clean c-TaN(100), distorted, reaction EtOH → OEt* + H* (by O-H scission, on the surface's metal atoms; EtOH = ethanol), 1.54 nm² supercell
functional: r²SCAN+rVV10
remark: a structure isn't fully relaxed; the ideal slab's distortion is peculiar to this cell
O–H separation at the saddle point for the bond that breaks: 1.33 Å
lower bound on the imaginary frequency of the transition state: 1585 1/cm
zero-point energy correction to the transition-state energy relative to the separated reactants: -0.16 eV